formula	case	functional	result
gaseous GaH2(PH3)	name: dihydrido(phosphine)gallium	ωB97M-V//ωB97X-D3(BJ)	Ga 4p weight in the hole orbital created by vertical ionization 56 %; H 1s weight in the hole orbital created by vertical ionization 15 %; Ga 4s weight in the hole orbital created by vertical ionization 15 %; fraction of the vertically ionized orbital outside the occupied free-atom shells 9 %; root-mean-square orbital radius r<sub>rms</sub> of the electron removed by vertical ionization 1.9 Å
gaseous GaH(NH2)	name: amidohydridogallium	ωB97M-V//ωB97X-D3(BJ)	Ga 4p weight in the hole orbital created by vertical ionization 42 %; Ga 4s weight in the hole orbital created by vertical ionization 28 %; H 1s weight in the hole orbital created by vertical ionization 16 %; N 2p weight in the hole orbital created by vertical ionization 4 %; fraction of the vertically ionized orbital outside the occupied free-atom shells 7 %; root-mean-square orbital radius r<sub>rms</sub> of the electron removed by vertical ionization 1.7 Å
gaseous Ga(SiH3)2	name: bis(silyl)gallium	ωB97M-V//ωB97X-D3(BJ)	Ga 4p weight in the hole orbital created by vertical ionization 52 %; Ga 4s weight in the hole orbital created by vertical ionization 14 %; Si 3p weight in the hole orbital created by vertical ionization 13 %; H 1s weight in the hole orbital created by vertical ionization 9 %; fraction of the vertically ionized orbital outside the occupied free-atom shells 10 %; root-mean-square orbital radius r<sub>rms</sub> of the electron removed by vertical ionization 2.1 Å
gaseous GaMe(tBu)	name: (tert-butyl)(methyl)gallium	ωB97M-V//ωB97X-D3(BJ)	Ga 4p weight in the hole orbital created by vertical ionization 42 %; C 2p weight in the hole orbital created by vertical ionization 22 %; Ga 4s weight in the hole orbital created by vertical ionization 20 %; H 1s weight in the hole orbital created by vertical ionization 6 %; fraction of the vertically ionized orbital outside the occupied free-atom shells 7 %; root-mean-square orbital radius r<sub>rms</sub> of the electron removed by vertical ionization 2.0 Å
gaseous GaMe(Me-amd)	name: (N,N'-dimethylacetamidinato)(methyl)gallium	ωB97M-V//ωB97X-D3(BJ)	Ga 4p weight in the hole orbital created by vertical ionization 41 %; Ga 4s weight in the hole orbital created by vertical ionization 26 %; C 2p weight in the hole orbital created by vertical ionization 15 %; N 2p weight in the hole orbital created by vertical ionization 6 %; fraction of the vertically ionized orbital outside the occupied free-atom shells 6 %; root-mean-square orbital radius r<sub>rms</sub> of the electron removed by vertical ionization 1.9 Å
gaseous GaMe2(AsH3)	name: (arsine)dimethylgallium	ωB97M-V//ωB97X-D3(BJ)	Ga 4p weight in the hole orbital created by vertical ionization 44 %; Ga 4s weight in the hole orbital created by vertical ionization 20 %; C 2p weight in the hole orbital created by vertical ionization 12 %; H 1s weight in the hole orbital created by vertical ionization 10 %; fraction of the vertically ionized orbital outside the occupied free-atom shells 8 %; root-mean-square orbital radius r<sub>rms</sub> of the electron removed by vertical ionization 2.0 Å